Calculated properties

With r2SCAN meta-GGA, we obtain for monoclinic Sr5MgS6 in C2/m, No. 12 (uniaxial strain ε = +2.4% along [010]) a strain energy Es of 3.614 meV atom⁻¹ and a tension-positive uniaxial stress of 1.844 GPa. Calculations on Sr3As2 in P-3m1 with DFT (PBEsol) yield a formation energy of -1.11 eV atom⁻¹. In experiments on Sr3As2 (phase not stated), the formation enthalpy is -147.3 kcal/mol (298 K). Calculations on HfPt2SSe5 in P3m1 with rVV10 yield an atomic volume of 22.9 Å³ per atom. With PET-MAD-S 1.6 (machine-learned potential), we obtain for tetragonal BaCuSn3 in I4mm, No. 107 a Γ-point frequency of the computational cell's topmost phonon branch of 171.1 cm-1. Calculations on orthorhombic K2CuCl in Cmcm, No. 63 with r2SCAN meta-GGA yield an atomic volume of 32.3 Å³ per atom. With WC, we obtain for YZr3N4 in Pm-3m a formation energy of -1.91 eV atom⁻¹. With BEEF-vdW, we obtain for monoclinic CoTe5 in P2/m, No. 10 (under 3 GPa) a lowest zone-center optical phonon frequency (negative if imaginary) of -41.38 cm-1. With TASK, we obtain for trigonal Hg3Ga3Te2SeI3 in P31m, No. 157 a hole conductivity effective mass (directional harmonic mean) of 0.444 m0. With HSE06 hybrid DFT, we obtain for hexagonal Ta4Cu3 in P6/mmm, No. 191 (remark: doubtful: it includes the strain energy of another functional's geometry) a formation energy of 0.08 eV atom⁻¹. With HSE12s, we obtain for trigonal SrCaZn2Si2 in P-3m1, No. 164 a D(E) averaged from about 0.2 eV below to about 0.2 eV above EF of 0.144 states/eV per atom. Calculations on tetragonal Cd3Al2O6 in I4/mmm, No. 139 (under 6 GPa) with vdW-DF3-opt2 yield a D(E) averaged from about 0.4 eV below to about 0.4 eV above EF of 0.047 states/eV per atom. Calculations on tetragonal Co4Al3Si in P4/mmm, No. 123 with PBEsol+DMFT yield a largest persistent d-electron local moment in the paramagnet of 0.253 Bohr magnetons, a largest instantaneous d-shell magnetic moment of 1.324 Bohr magnetons and a ratio of the quasiparticle effective mass to the band mass of 1.504. Calculations on orthorhombic CoNiAgIr in Pmm2, No. 25 with optB88-vdW (remark: doubtful: it includes the strain energy of another functional's geometry) yield a formation energy of 0.31 eV atom⁻¹. With DD-r²SCANH, we obtain for trigonal Sc2InGaN4 in P3m1, No. 156 (uniaxial strain ε = +0.8% along [0001]) a theoretical smallest valence-to-conduction band gap at the same k-point of 2.632 eV. With G0W0+BSE, we obtain for trigonal GaSnIO6 in P312, No. 149 a refractive index at λ = 589 nm from the Bethe–Salpeter equation of 2.505. Calculations on monoclinic In4Se5S in Cm, No. 8 (uniaxial strain ε = -1.2% along [010]) with r²SCAN+D3(BJ) yield a longest Se–X distance (X = first-shell neighbor) of 2.803 Å and a mean strain normal to the load axis of 0.334 %.